DD-PBE0 on HSE06 geometries gives interstitial O in monoclinic ZrO2 [P21/c] (charge +1, spin 1/2, about C1 symmetry, nucleus: Zr with 7 O at 2.07 to 2.27 Å, 3.25 Å from the atom with the most spin) (remark: this charge is never the stable one; the isotropic part lacks core polarization) an axial ⁹¹Zr hyperfine coupling b (A∥ = a + 2b) of -0.37 MHz.
DD-PBE0 on HSE06 geometries predicts that the (Vac_Hf + Vac_O) complex in ordered Hf₀.₅Zr₀.₅O₂ [Pc, #7] (polar orthorhombic phase, Hf and Zr in alternate (001) planes, charge -1, spin 1/2, on the O site with 2 Hf and 1 Zr at a mean 2.11 Å, about C1 symmetry, nucleus: Zr with 7 O at 2.10 to 2.25 Å, 2.1 Å from the atom with the most spin) (remark: this charge is never the stable one; the isotropic part lacks core polarization) has an axial ⁹¹Zr hyperfine coupling b (A∥ = a + 2b) of -0.83 MHz.